cubic ZrIr$_{3}$(100) on a cubic PbS(100) substrate
functional: r²SCAN+rVV10 with HSE06 band edges
remark: this method failed a lab check: a barrier's change between two metals on one substrate
n-type barrier height: 0.11 eV